Calculated properties

HSE06 gives ZnBe$_2$S$_3$ (No. 9) a calculated least direct gap of 4.36 eV. r²SCAN predicts that Os$_2$TaSi (No. 225) has an energy of formation of -0.18 eV per atom. r2SCAN+rVV10 predicts that the (100) Mg$_3$CTe surface (No. 221) has a surface energy of 0.86 J/m². HSE06 predicts that barium aluminum tantalate (No. 164) has a calculated band gap of 5.00 eV.